Q: What does hybrid DFT (HSE06) give for Na2CuAsSe4 (I-42m, tetragonal)?
A: The calculated Eg is 1.04 eV.